Computed values

ωB97M-V//ωB97X-D3(BJ) run on gas-phase dissociation GaMe2(Me-amd)⁺ → GaMe(Me-amd) + CH3⁺, Me-amd: N,N'-dimethylacetamidinato (remark: not checked against measurements) finished: 0 K dissociation energy = 5.69 eV
ωB97M-V//ωB97X-D3(BJ) run on gas-phase dissociation TaMe⁺ → Ta + CH3⁺ (remark: not checked against measurements; an atom's spin-orbit lowering may be too small) finished: 0 K dissociation energy = 5.21 eV